Formula  Symmetry  Theory  Remark  Highest zone-center phonon [cm-1]
Hf2ZrNbO8  P-4m2  SevenNet-l3i5 (machine-learned potential)  without LO-TO splitting  645